First-principles data

Calculations on NaCl-type LiH (+3% uniaxial strain along [110]) with HSE06@PBE yield a theoretical smallest direct gap of 3.956 eV.
Calculations on the sodium tin tungsten oxide Na6SnWO8 (P2) (+2.4% biaxial strain in the (001) plane) with r²SCAN yield a theoretical smallest direct gap of 2.942 eV.
Calculations on Al2SiO5 (Pnnm) (-2.25% biaxial strain in the (001) plane) with HSE06@PBE yield a theoretical smallest direct gap of 6.731 eV. When unstrained Al2SiO5 (andalusite, Pnnm) is measured, the band gap is 9.2 eV (300 K, normal-incidence specular reflectance).
With PBE0@PBE, we obtain for the indium gallium aluminum selenide InGaAl2Se6 (Pm) (+4.5% shear strain between [001] and [010]) a theoretical smallest direct gap of 2.461 eV.
Calculations on Sn2PtS5Se (P3m1) (+0.5% uniaxial strain along [0001]) with HSE06@PBE yield a theoretical smallest direct gap of 2.009 eV.
With HSE, we obtain for Ge11Si3 (Cm) a theoretical smallest direct gap of 1.485 eV.
With LAK, we obtain for CuPt-ordered In0.5Ga0.5Sb (remark: doubtful: the gap is so narrow that the bands may be crossed or inverted) a theoretical smallest direct gap of 0.040 eV. Measurements on In0.5Ga0.5Sb (alloy, F-43m) find a band gap of 0.43 eV.
With PBE0@PBE, we obtain for In4Se3S (P3m1) (+2.25% shear strain between [11-20] and [0001]) a theoretical smallest direct gap of 1.836 eV.
Calculations on cubic Rb3Bi (Fm-3m) (+0.75% uniaxial strain along [111]) with HSEsol yield a theoretical smallest direct gap of 0.580 eV.
With GGA-PBEsol, we obtain for TiOS (F-43m) (remark: doubtful: the gap is so narrow that the bands may be crossed or inverted) a theoretical smallest direct gap of 0.601 eV.
With HSE, we obtain for Ba2HfPbO6 (P4/mmm) (-2.4% uniaxial strain along [001]) a theoretical smallest direct gap of 2.400 eV.
With GGA-PBE, we obtain for Ti2CO2 (I-4m2) (at 3 GPa) a theoretical smallest direct gap of 0.909 eV.